First-principles data

r2SCAN+D3(BJ)+SOC gives Nb3Ti3Ge2Si in P-62m a DOS near E$_{F}$ (about ±0.2 eV) of 0.701 states/eV per atom.

DFT-HSE06 predicts that hexagonal La2O3 in P-3m1 (+1.5% uniaxial strain along [1-100]) has a calculated smallest valence-to-conduction band gap at the same k-point of 5.411 eV, a strain-induced change in total energy of 0.894 meV/atom and a σ (uniaxial, tension positive) of 1.139 GPa. As measured, La2O3 (C-form, Ia-3) has an optical gap of 5.6 eV (film, onset of strong absorption, UV absorption edge).

rev-vdW-DF2 gives tetragonal TiPt$_{8}$ in #139 (remark: doubtful: it includes the strain energy of another functional's geometry) an E$_{form}$ of -0.5 eV atom⁻¹.

r2SCAN+rVV10 gives trigonal ordered Hg$_{0.25}$Zn$_{0.75}$Se$_{0.75}$Te$_{0.25}$ in #156 an E$_{form}$ of -0.6 eV atom⁻¹.

vdW-DF3-opt1 predicts that BaZnGeSi2 in I-4m2 (remark: doubtful: it includes the strain energy of another functional's geometry) has an E$_{form}$ of -0.3 eV atom⁻¹.

DFT (LDA) predicts that AgAuS2 in C2/m (+2% uniaxial strain along [100]) has a DOS near E$_{F}$ (about ±0.2 eV) of 0.165 states/eV per atom, a mean Fermi velocity ⟨v$_{F}$⟩ of 4.694 10⁵ m/s, a strain-induced change in total energy of 0.578 meV/atom and a σ (uniaxial, tension positive) of 0.556 GPa.

rVV10 predicts that trigonal ordered SnS$_{1.5}$Te$_{0.5}$ in #164 (biaxially strained by -0.5% in the (0001) plane) (remark: without LO-TO splitting) has an ω$_{max}$(Γ) of 281 cm^-1.

r2SCAN+D3(BJ)-ATM+SOC predicts that hexagonal Ti$_{2}$ZnAl$_{3}$ in #194 has an E$_{form}$ of -0.4 eV atom⁻¹.

PET-OMAD-S (machine-learned potential) predicts that HgZn3Te4 in P-43m has a volume of 30 Å^3/atom.

SevenNet-l3i5 (machine-learned potential) gives orthorhombic Sn$_{2}$SiGe$_{3}$ in #44 a θ$_{D}$^el of 217.2 K.

EAM (force field) gives tetragonal TiTa$_{7}$ in #123 a softest optical mode frequency at q = 0 (negative if unstable) of 76.51 cm^-1.

DFT (LDA) predicts that tetragonal CaIr$_{2}$SiGe in #107 (biaxially strained by +1% in the (100) plane) has a DOS near E$_{F}$ (about ±0.2 eV) of 0.280 states/eV per atom, a strain-induced change in total energy of 2.869 meV/atom and a mean in-plane stress (negative in compression) of 2.650 GPa.